| formula | space group | theory | remark | onset of direct absorption at 1 per μm [eV] | calculated onset above band gap [eV] | onset of direct absorption at 10 per μm [eV] | direct absorption at 589 nm [per μm] | efficiency of an ideal solar cell 0.5 μm thick by direct absorption [%] |
|---|---|---|---|---|---|---|---|---|
| BrCl3Zn2 | Pmm2 | r2SCAN+rVV10 shifted to the HSE06 gap | - | 4.96 | 0.56 | 5.96 | 0.00 | 0.0 |
| C6H22N2O6P2 | P21/c | r2SCAN+rVV10 shifted to the HSE06 gap | - | 8.35 | 0.12 | 8.48 | 0.00 | 0.0 |
| FeSO3·3H2O | P21/c | r2SCAN+U+rVV10 shifted to the HSE06 gap | - | 5.16 | 0.97 | 6.51 | 0.00 | 0.0 |
| F6K2Re | P42/mnm | r2SCAN shifted to the HSE06 gap | - | 7.87 | 3.69 | 8.22 | 0.00 | 0.0 |
| wadsleyite (Mg2O4Si) | Imma | r2SCAN shifted to the HSE06 gap | - | 6.82 | 0.19 | 8.05 | 0.00 | 0.0 |
| B8Nd2O15 | P2/c | r2SCAN shifted to the HSE06 gap | 4f levels left out | 7.26 | 0.25 | 7.75 | 0.00 | 0.0 |
| Cs3LaO9U2 | P-3m1 | r2SCAN shifted to the HSE06 gap | - | 4.14 | 0.52 | 4.42 | 0.00 | 0.1 |
| bismite (Bi2O3) | - | r2SCAN shifted to the HSE06 gap | - | 3.62 | 0.26 | 3.85 | 0.00 | 0.8 |
| GdI6Rb3 | C2 | r2SCAN+rVV10 shifted to the HSE06 gap | - | 4.46 | 0.11 | 5.51 | 0.00 | 0.0 |
| H2O3PRb | P21/c | r2SCAN shifted to the HSE06 gap | - | 8.17 | 0.06 | 8.32 | 0.00 | 0.0 |
| CrF8Sn2Sr | Pmmm | r2SCAN+U shifted to the HSE06 gap | - | 4.04 | 0.40 | 5.16 | 0.00 | 0.1 |
| Cl2Cs2F2Pd | Cmmm | r2SCAN+rVV10 shifted to the HSE06 gap | - | 4.21 | 0.75 | 5.22 | 0.00 | 0.2 |
| C18H46Cl2N2O2Si2 | P-1 | r2SCAN+rVV10 shifted to the HSE06 gap | - | 6.98 | 0.39 | 7.26 | 0.00 | 0.0 |
| GaNaO5W | C2/c | r2SCAN shifted to the HSE06 gap | - | 4.32 | 0.43 | 4.74 | 0.00 | 0.0 |
| K2MgSe4Si | I-42m | r2SCAN+rVV10 shifted to the HSE06 gap | - | 4.15 | 0.44 | 4.50 | 0.00 | 0.0 |
| BaCoCsF6 | Imma | r2SCAN+U shifted to the HSE06 gap | - | 4.08 | 0.05 | 4.86 | 0.00 | 0.0 |